| formula | space group | case | theory | remark | result |
|---|---|---|---|---|---|
| ScBi2FeO6 | R3 | (0001) biaxial strain, ε = +2% | HSEsol | not the ground state; doubtful: the step to a band edge, which was taken from another method's bands, may not hold here | calculated band gap 3.44 eV |
| LiAg3Pd2H4 | Amm2 | -1% uniaxial strain along [100] | r2SCAN | - | longest distance from Pd to its first shell of neighbours 1.703 Å |
| GeSe (germanium(II) selenide) | - | two-dimensional (2D) nanosheet | PBE | - | calculated band gap 1.23 eV |
| FeCo2Ni | P4/mmm | uniaxial ε_[100] = +2%, ε_⊥ = 0 | RPBE | - | density of states within about 0.2 eV of the Fermi level 0.863 states/eV per atom; spin polarisation near the Fermi level -61.45 %; largest spin moment on one atom 2.569 μB |